PBEsol ΔSCF on r²SCAN+rVV10 geometries predicts that an I atom (bonded to Hf, and to 3 Co of the surface) of intact adsorbed HfI4 on bare Co(0001) surface (adsorbed at an areal density of 1.19/nm²) (remark: not checked against measurements) has a BE(I 3d5/2) + Φ(adsorbate-free surface) − BE(I 3d5/2, I bonded to Hf in HfI4 gas) of -1.21 eV.

r²SCAN ΔSCF on r²SCAN+rVV10 geometries gives an I atom (bonded to Hf, and to Ge of the surface; I-Hf 2.86 Å, I-surface Ge 2.92 Å; one of 2 alike) of intact adsorbed HfI4 on clean Ge(100)-p(2×2) surface with asymmetric dimers (adsorbed at an areal density of 0.78/nm²) (remark: not checked against measurements) an I 3d5/2 binding energy shift relative to I bonded to Hf in gas-phase HfI4 of -1.55 eV, an I 3d5/2 BE shift, initial-state part (reference: I bonded to Hf in gas-phase HfI4) of 0.46 eV and a final-state component ΔE_final of the I 3d5/2 shift from I bonded to Hf in HfI4 gas of -2.01 eV.